(0001)-oriented α-Al2O3 with a hydroxylated surface (15.3 bridging OH sites/nm²), band of the antisymmetric Hf-O stretch of O bonded to two Al and Hf (mixed with the skeletal bend at Al bonded to six O; one mode per cell) at the reacting site after the step O-H* + O-HfCl3* → (O)2HfCl2* + HCl (earlier: HfCl4 binds at O-H and loses Cl as HCl), lateral cell size 1.4 nm²
functional: DFT (PBEsol)
remark: not checked against measurements; the product may have lower forms; less sure, as it couples to atoms that were held; rough, from few k-points
infrared intensity (per cell, summed over both in-plane directions): 1200 km/mol

the gas-phase dissociative electron attachment e⁻ + Si(NEt2)(OMe)3 → Si(NEt2)(OMe)2⁻ + OCH3
functional: PBE0-D3(BJ)//ωB97X-D3(BJ)
remark: not checked against measurements
thermochemical threshold energy at 0 K: 3.75 eV

free-standing (010) slab of polar orthorhombic (Pca21) Hf0.5Zr0.5O2 with 2 cation layers, polarization along c, alternating Hf and Zr planes, 2 O per 27 Å² cell on each surface replaced by 2 F each
functional: r2SCAN+rVV10
remark: not checked against measurements; it may have no barrier to the lower form; only metastable
effective coordination number in cation layer 1 (counted from the surface, mean of both faces): 6.3

an isolated pair of neutral Co and Tc atoms, lowest electronic state found, classical scattering by the repulsive part of the potential, Co striking Tc at rest, by laboratory energy
functional: scalar-relativistic r2SCAN
remark: not checked against measurements
nuclear stopping cross section (at 160 eV): 272 eV Å²
nuclear stopping cross section (at 481 eV): 531 eV Å²
nuclear stopping cross section (at 1602 eV): 1020 eV Å²
nuclear stopping cross section (at 4806 eV): 1650 eV Å²

wurtzite AlN (space group P63mc), Zn on Al's site, net spin 1 μB at charge 0 and 0 μB at charge -1
functional: HSE06 hybrid DFT
transition level above valence band (0/-1): 0.89 eV
transition level below conduction band (0/-1): 4.70 eV
lab value: AlN (wurtzite, P63mc): defect level above the valence band = 740 meV (film, for Zn, acceptor, photoluminescence)

reaction Al(N(CH3)2)(dmap)* → Al(dmap)* + N(CH3)2* on Al/Ni-terminated NiAl(110), dmap: 1-dimethylamino-2-propoxide
functional: RPBE//rev-vdW-DF2
remark: this method puts whole depositions too far uphill
reaction energy (each species adsorbed separately): 0.61 eV

α-cristobalite SiO2(101) with 4.9 single silanols per nm², etch step (*NH)(*O)2SiF + HF(g) + H2O(g) → (*NH)(*O)SiF2 + *OH + H2O(g) (HF breaking the Si-O back bond, with H2O as the proton's relay; NH in place of one of the site's O neighbours), 1.63 nm² cell
functional: transition-state theory on HSE06-D3(BJ)//r2SCAN+rVV10 with a CCSD(T) cluster correction
remark: r2SCAN+rVV10 missed its lab check on barriers; the products lie above the transition state
log10 of the rate constant of crossing the barrier in s⁻¹ (from the adsorbed state, 25 °C): -9.5
log10 of the rate constant of crossing the barrier in s⁻¹ (from the adsorbed state, 250 °C): -0.5
log10 of the rate constant of crossing the barrier in s⁻¹ (from the adsorbed state, 600 °C): 4.3

the reaction H2O* + O* → 2 OH* on Ir(111)
functional: optB88-vdW//rev-vdW-DF2
remark: not checked against measurements
reaction energy (each species adsorbed separately): 0.48 eV

monoclinic HfO2 (space group P21/c), C on O's site next to interstitial F, charge 0, spin 1/2, on the O site with 3 Hf at a mean 2.08 Å, about C1 symmetry, nucleus: Hf with 7 O at 2.04 to 2.22 Å, 3.29 Å from the atom with the most spin
functional: DD-PBE0 on HSE06 geometries
remark: a lower, rearranged state exists; the isotropic part lacks core polarization
isotropic ¹⁷⁷Hf hyperfine coupling a: 32.4 MHz
axial ¹⁷⁷Hf hyperfine coupling b (A∥ = a + 2b): 1.92 MHz

hydrogen interstitial close to the amorphous SiO2/amorphous InGaZnO4 interface, on the a-InGaZnO4 side, 5.3 Å from interface 1, bonds: 1 O at charge +1, 1 Ga at charge -1
functional: TASK
remark: one site in one model; one charge is only metastable; the glass itself may hold the carrier; the same calculation in HSE06 missed its lab check
transition level above valence band of amorphous InGaZnO4 (+1/-1): 2.51 eV

Ru2Zr (space group P63/mmc), cell and coordinates from the r²SCAN meta-GGA
functional: LAK
product ρλ of resistivity and mean free path (constant mean free path, along a): 17.0 ×10⁻¹⁶ Ω m²
product ρλ of resistivity and mean free path (constant mean free path, along c): 12.0 ×10⁻¹⁶ Ω m²
product ρλ of resistivity and mean free path (constant mean free path, from the conductivity's mean over directions): 14.9 ×10⁻¹⁶ Ω m²

amorphous Si3N4 surface with 4.3 NH2 nm⁻² and 4.3 NH nm⁻², reaction Ta(NtBu)(NMe2)3 → TaC10H27N4* (in which the surface's N-Si bond parts; Ta(NtBu)(NMe2)3 = (tert-butylimido)tris(dimethylamido)tantalum), lateral cell area: 1.16 nm²
functional: ωB97M-V//r2SCAN+rVV10
remark: not checked against measurements; its edge-sharing tetrahedra may be unusually reactive; one patch of a glass that a learned potential made; other bonds change too; the slab has a lower form
reaction energy (from the separated reactants to the adsorbed products): -1.66 eV

rutile-phase TiO2 containing 2 Y in place of Ti and 2 Cl in place of O per 8 formula units, lowest arrangement found, stress-free, space group Imma
functional: DFT (PBEsol)
remark: not checked against measurements
lowest zone-center optical phonon (24-atom cell, no LO-TO splitting): 44 cm-1
highest zone-center optical phonon (24-atom cell, no LO-TO splitting): 773 cm-1

polar orthorhombic (Pca21) ZrO2 with Yb on 12.5% of the cation sites and compensating vacancies on 3.12% of the O sites, mechanically free, single Zr28Yb4O62 SQS, monodomain, long axis as 1, polarization as 3, sign of P taken from the fluorite reference
functional: r2SCAN+rVV10
remark: not checked against measurements; functionals disagree widely
piezoelectric constant d33,f of a clamped film (along c): -2.79 pm/V

amorphous indium-zinc oxide (5:1 In:Zn), In atom (bonded to 5 O; to 6 O without the defect; 2.80 Å from the defect) at an O vacancy (charge +2; the missing O was bonded to 4 In and 1 Zn; nearest metals Zn at 2.2 Å, In at 2.5 Å, In at 2.6 Å, In at 2.7 Å and In at 2.8 Å)
functional: HSE06 on r2SCAN geometries
remark: such values missed their lab check, which had only other elements; a learned potential made the glass; the sign means little, as η is near 1
quadrupole coupling C_Q of ¹¹⁵In: 212 MHz

reaction SiH2N(CH3)2* → N(CH3)2* + SiH2* on Si/Ti-terminated C54-TiSi2(131) (axes a < b < c)
functional: harmonic transition-state theory on optB88-vdW//rev-vdW-DF2
remark: the same calculation in rev-vdW-DF2 missed its lab check on barriers
log10 of the forward rate constant in s⁻¹ (200 °C): 10.4
log10 of the forward rate constant in s⁻¹ (300 °C): 10.9
log10 of the forward rate constant in s⁻¹ (400 °C): 11.3
log10 of the backward rate constant in s⁻¹ (300 °C, per site at unit coverages): 9.3

gaseous GaBr2I, name: dibromoiodogallium
functional: B2GP-PLYP-D3(BJ)//ωB97X-D3(BJ)
vertical ionization energy: 10.03 eV

single Sb atom on freestanding 1T-HfSe2 monolayer with two Se vacancies at nearest sites on opposite faces, adatom at its adsorption site, supercell with 46 sheet atoms
functional: r2SCAN+rVV10
remark: the spin state depends on the k-mesh
highest filled level relative to the vacuum (on the atom's side): -5.05 eV
lowest empty level relative to the vacuum (on the atom's side): -4.90 eV

the gas-phase reaction Ta(NtBu)(NEt2)3 + SiH4 → Ta(NtBu)H(NEt2)2 + SiH3(NEt2)
functional: ωB97M-V//PBE0-D3(BJ)
remark: not checked against measurements
reaction enthalpy at 298 K: 49.7 kJ/mol
Gibbs energy of reaction at 298 K and 1 bar: 35 kJ/mol
Gibbs energy of reaction at 500 K and 1 bar: 23 kJ/mol
Gibbs energy of reaction at 700 K and 1 bar: 11 kJ/mol

the aqueous cleavage of the Ge-H bond of GeH(GeH3)2-H (a cluster model of germanium) by acid hydrolysis with H3O⁺, 3 further explicit waters, etchant at 1 mol/L, direct path with no adduct
functional: PBE0-D3(BJ)/SMD//B3LYP-D4
remark: this method missed its lab check; the change with temperature is unreliable; ωB97M-V's barriers for Ge and SiGe are far above those from measured etch rates
log10 of the Eyring rate per bond in s⁻¹ (80 °C, 1 mol/L of etchant): -8.8
log10 of the Eyring rate per bond in s⁻¹ (160 °C, 1 mol/L of etchant): -6.4

clean anatase TiO2(101) surface, ordered monolayer of the thiol C18H38S (R-SH → RS* + H*, R = octadecyl, H* on a surface anion), surface density 2.58 molecules per nm², 1 in each cell
functional: rev-vdW-DF2
remark: this kind of calculation missed its lab check; such tilts were far too large; protons moved, so the layer isn't quite the equation's product
tilt of the tails from the surface normal: 64 degrees

amorphous In-Zn oxide (In:Zn = 1:3), Zn atom (bonded to 4 O; 3.46 Å from the defect) at an O vacancy holding two H (charge +2; as one H on metal and a hydroxyl; the missing O was bonded to 2 In and 2 Zn; nearest metals Zn at 1.8 Å, Zn at 2.3 Å, In at 2.5 Å, In at 2.6 Å and Zn at 2.8 Å)
functional: r2SCAN meta-GGA
remark: not checked against measurements; a learned potential made the glass; without the cell's charged background, about 0.2 eV higher per unit of positive charge; with the core hole its sign may differ
initial-state Zn 1s binding-energy shift (relative to its element's mean in the defect-free film): -0.31 eV
initial-state Zn 1s binding-energy shift (relative to the same atom without the defect): 0.07 eV

the second transition state in the aqueous cleavage of the Si-O bond of SiF3-OSi(OSiH3)3 (a cluster model of SiO2) by water, 3 further explicit waters, in pure water, associative path; at this point: H transfer
functional: B3LYP-D4/C-PCM
Si-O distance (bond to the leaving group): 1.649 Å
magnitude of the imaginary frequency: 309 cm-1

gaseous Ti(NCO)(OMe)3, name: (isocyanato)trimethoxotitanium
functional: ωB97M-V//ωB97X-D3(BJ)
Ti 3d share of the extra electron's orbital in the relaxed anion: 79 %
O 2p share of the extra electron's orbital in the relaxed anion: 7 %
share of the extra electron's orbital in the relaxed anion that lies outside the free atoms' occupied shells: 8 %
root-mean-square radius of the extra electron's orbital in the relaxed anion: 1.3 Å